DFT results

bcc Li(100)/antifluorite Rh2P(111) interface, coincidence cell 4
functional: r2SCAN+rVV10
ideal work of separation (W_sep): 2.18 J/m^2
shortest film–substrate distance: 2.48 Å
Φ(film) − Φ(substrate): -1.59 eV

body-centered tetragonal In(110)/ZrSi2-type HfGe2(010) interface
functional: r2SCAN+rVV10
ideal work of separation (W_sep): 1.68 J/m^2
shortest film–substrate distance: 2.82 Å
Φ(film) − Φ(substrate): 0.195 eV

Ba on amorphous SiO2
functional: r2SCAN with HSE06 band edges
remark: a learned potential made the glass; doubtful
p-type SBH: 6.42 eV

cubic SrTiO3(100) with a cubic Si(100) overlayer
functional: r2SCAN+rVV10 with HSE06 band edges
valence-band offset (film minus the substrate): 2.42 eV
conduction-band offset (film minus the substrate): 0.204 eV
experimental value: the interface of Si with SrTiO3: conduction band offset = 0 eV (in size, photoemission); the interface of SrTiO3 with Si: valence band offset = 2.1 eV (Si's edge is the higher)

BN/MgAl2Se4 van der Waals heterostructure
functional: HSE06 with r2SCAN's spin-orbit shift
theoretical band gap of the bottom layer: 2.10 eV
theoretical band gap of the top layer: 5.65 eV

CaWO4 (I41/a), (001) surface
functional: r2SCAN
specific surface energy: 0.58 J/m^2

rock-salt CdO(100)/orthorhombic InI(111) interface, coincidence cell 2
functional: r2SCAN+rVV10
ideal work of separation (W_sep): 0.597 J/m^2
shortest film–substrate distance: 2.33 Å
interface dipole potential: -0.686 eV

orthorhombic YCuS2(100)/tetragonal BaSrTi2O6(110) [perovskite (100)] interface
functional: r2SCAN+rVV10
ideal work of separation (W_sep): 1.06 J/m^2
shortest film–substrate distance: 2.25 Å
interface dipole potential: 1.48 eV

AuCu3-type TmIn3(100)/cubic CaO(100) interface
functional: r2SCAN+rVV10
shortest film–substrate distance: 2.16 Å
interface dipole potential: 2.48 eV

SrP3 (C2/m)
functional: HSE06
smallest vertical energy difference, up to 5 eV, between the electron band and the next band near the conduction band edge in HSE06: 0.48 eV

hexagonal Zr(10-11) on cubic InAs(110), coincidence cell 2
functional: r2SCAN+rVV10 with HSE06 band edges
remark: this method failed a lab check: a barrier's change between two metals on one substrate
n-type SBH: -0.395 eV
p-type SBH: 0.686 eV

P21/c La2SiO5(010) on R-3m RbDyS2(10-14)
functional: r2SCAN+rVV10
ideal work of separation (W_sep): 0.790 J/m^2
shortest film–substrate distance: 2.17 Å
interface dipole potential: 0.101 eV

GdSi on Si(001), with segregated Ga
functional: r2SCAN with HSE06 band edges
remark: this method failed a lab check: a barrier's change on adding atoms; 4f levels left out
n-type SBH: 0.392 eV
p-type SBH: 0.727 eV

AlB2-type YSi2(10-10)/cuprite Cu2O(110) interface
functional: r2SCAN+rVV10
shortest film–substrate distance: 2.22 Å
interface dipole potential: 0.496 eV

CF on MoSi2N4
functional: r2SCAN+rVV10 with HSE06 band edges
remark: this method failed a lab check: barrier for holes
valence-band offset (bottom layer minus the top layer): 3.12 eV

Im-3m Nb(110) on R3m GeTe(11-20)
functional: r2SCAN+rVV10
shortest film–substrate distance: 2.53 Å
interface dipole potential: 0.0973 eV

interface between Pd(111) and fluorite-structured CdF2(111)
functional: r2SCAN+rVV10
interfacial distance: 2.29 Å

monoclinic Gd3BiO3(100) with a cubic ZnSe(110) overlayer
functional: r2SCAN+rVV10 with HSE06 band edges
remark: 4f levels left out
valence-band offset (film minus the substrate): -2.41 eV
conduction-band offset (film minus the substrate): -0.686 eV

tetragonal FePt(100)/tetragonal BaSe3(101) interface
functional: r2SCAN+rVV10
shortest film–substrate distance: 2.33 Å
interface dipole potential: -0.359 eV

cubic AlP(110)/rhombohedral KNdS2(10-14) interface
functional: r2SCAN+rVV10
ideal work of separation (W_sep): 0.495 J/m^2
shortest film–substrate distance: 2.33 Å
interface dipole potential: 1.28 eV

trigonal HfS2(0001) with a trigonal BaMg2Bi2(0001) overlayer
functional: r2SCAN+rVV10 with HSE06 band edges
valence-band offset (film minus the substrate): 2.17 eV
conduction-band offset (film minus the substrate): 0.893 eV

P63/mmc Zr(10-11) on I4/mmm Ba2PbO4(001)
functional: r2SCAN+rVV10
shortest film–substrate distance: 1.92 Å
interface dipole potential: 2.07 eV

hexagonal Ta3AlC2(0001)/orthorhombic Ag3Sn(100) interface
functional: r2SCAN+rVV10
ideal work of separation (W_sep): 3.59 J/m^2
shortest film–substrate distance: 2.96 Å
Φ(film) − Φ(substrate): 0.458 eV

LaSi2 on InAs(001)
functional: r2SCAN with HSE06 band edges
remark: this method failed a lab check: a barrier's change between two contacts on one III–V crystal; this method failed a lab check: a barrier's change between two nitrides or other such compounds on Si or Ge
n-type SBH: -0.624 eV
p-type SBH: 0.873 eV